Ge<sub>2</sub>HfSiN<sub>4</sub>O<sub>2</sub> (No. 1), uniaxial strain ε = -1% along [010]
functional: GGA-PBEsol
effective mass of electrons: 0.44 m_0

Y<sub>2</sub>C<sub>2</sub>N<sub>4</sub>O (No. 15)
functional: GGA-PBE
remark: doubtful
effective mass of electrons: 1.77 m_0

8H-ZnS (P63mc), at 4 GPa
functional: GGA-PBEsol
effective mass of electrons: 0.18 m_0
experiment: ZnS (phase not stated) at ambient pressure: electron mass 0.28 m_e (at Γ)

sulfur (S) (No. 152)
functional: PBEsol+D3
effective mass of electrons: 1.12 m_0

half-Heusler TaFeSb
functional: r²SCAN+rVV10
effective mass of electrons: 0.35 m_0

β-Mg2P2O7 (C2/m), +1.6% biaxial strain in the (001) plane, other dimensions held
functional: PBE+D3(BJ)
effective mass of electrons: 0.45 m_0

GeSi<sub>3</sub>C<sub>4</sub> (No. 156)
functional: GGA-PBEsol
effective mass of electrons: 0.35 m_0

double perovskite MgLa<sub>2</sub>TiO<sub>6</sub>, +0.75% shear deformation between [010] and [100]
functional: DFT-LDA
effective mass of electrons: 2.08 m_0

hafnium zirconium oxide Hf<sub>2</sub>Zr<sub>3</sub>O<sub>10</sub> (No. 139)
functional: PW91
effective mass of electrons: 0.86 m_0

tantalum niobium nitride TaNb<sub>3</sub>N<sub>4</sub> (No. 25)
functional: GGA-PBE
effective mass of electrons: 0.48 m_0

AgLi3H8N4 (I-4), +3% biaxial strain in the (001) plane, other dimensions held
functional: revTPSS
effective mass of electrons: 0.51 m_0

Al2GeSiO7 (Cm), -0.5% biaxial strain in the (001) plane
functional: GGA-PBE
effective mass of electrons: 0.45 m_0

indium gallium phosphide InGa<sub>2</sub>P<sub>3</sub> (No. 8), +2.25% axial strain along [100] at fixed cross-section
functional: GGA-PBE
effective mass of electrons: 0.10 m_0

scandium silver copper chloride Sc<sub>2</sub>AgCuCl<sub>8</sub> (No. 81)
functional: GGA-PBE
effective mass of electrons: 1.24 m_0

potassium sodium gallium arsenide K<sub>2</sub>NaGaAs<sub>2</sub> (No. 72)
functional: SCAN
effective mass of electrons: 0.15 m_0

cesium silver bismuth bromide (Cs<sub>2</sub>AgBiBr<sub>6</sub>) (No. 225)
functional: r²SCAN
effective mass of electrons: 0.29 m_0